First-principles data

r2SCAN predicts that Cu2AuTaSe4 (P-42m, #111) has a mean electron effective mass of 0.67 electron masses.
r2SCAN predicts that ZrBrCl4 (P-1) has a mean electron effective mass of 1.96 electron masses.
HSE06 with spin-orbit coupling where it matters gives Ca2ThAs2Br2 (R-3m) (carriers: electrons) a mean electron effective mass of 0.54 electron masses.
r2SCAN gives LiPbO(OH) (P4/nmm, #129) a mean electron effective mass of 0.41 electron masses.
r2SCAN+rVV10 gives Cs2Sn2O3 (C2/c) a mean electron effective mass of 0.35 electron masses.
HSE06 with spin-orbit coupling where it matters predicts that rock-salt ZnO has a mean electron effective mass of 0.23 electron masses. In experiments on ZnO (wurtzite, P63mc), the electron mass is 0.24 m_e.
r2SCAN predicts that Pb2HgBr6 (C2/m, #12) has a mean electron effective mass of 2.31 electron masses.
r2SCAN gives Li4Ge5O12 (C2/c, #15) a mean electron effective mass of 0.40 electron masses.
r2SCAN gives Th2WTeO10 (P-1) a mean electron effective mass of 1.34 electron masses.
r2SCAN predicts that LiTlO (R-3m, #166) has a mean electron effective mass of 0.38 electron masses.
r2SCAN gives Cu2SiS3 (Imm2, #44) a mean electron effective mass of 0.45 electron masses.
r2SCAN+rVV10 gives SiSe2 (I-42d, #122) a mean electron effective mass of 0.60 electron masses.
r2SCAN predicts that Ga3AsS3 (Pmn2_1, #31) has a mean electron effective mass of 0.23 electron masses.
r2SCAN gives Ag2S (Cmcm, #63) a mean electron effective mass of 0.50 electron masses. Measurements on Ag2S (β) find an electron mass of 0.23 m_e.
r2SCAN+rVV10 predicts that YH2Br (R-3m, #166) has a mean electron effective mass of 0.84 electron masses.
r2SCAN predicts that Li5Al3Si2P2 (P-4m2, #115) has a mean electron effective mass of 0.37 electron masses.